compound & symmetry & case & theory & result \\
\hline
tetragonal MgSc2Zn(110) surface & P4mm, No. 99 & 8.9 Å thick film & HSE & density of states within about 0.2 eV of the Fermi energy 0.621 states/eV per atom \\
monoclinic Ag2Ga2STe3 & C2, No. 5 & - & r²SCAN & lattice parameter a 13.03 Å; b 6.287 Å; lattice constant c 6.143 Å \\